formula, case, method, remark, result
an O vacancy with added S near the interface of amorphous Al2O3 on amorphous InGaZnO4, 0.6 Å into the amorphous Al2O3 from interface 1, HISS, one site in one model; a lower structure may be missing; not checked against measurements, "S binding energy with E_F at the conduction band edge of a-InGaZnO4 (free-atom reference, positive = bound) 2.54 eV"
S on N's site in free-standing monolayer h-BN, -, r2SCAN+rVV10, the conduction band edge is a weakly bound state; such values missed their lab check, donor ionization energy (+1/0) 2.52 eV; charge-state transition level (0/−1) under the CBM 0.90 eV